When Ti5Cu4B8 [Immm] is calculated with r²SCAN, Reuss's bound at 300 K, the r2SCAN Reuss-averaged bulk modulus at 300 K is 201.4 GPa.